DFT results

According to r2SCAN, ScPd3O6 (Cmmm) has an altermagnetic stabilisation energy, min E_other − min EAM of 1.7 meV per magnetic atom.
At the r2SCAN level, FeLa2C2 (Pnma) shows an altermagnetic stabilisation energy, min E_other − min EAM of 1.0 meV per magnetic atom.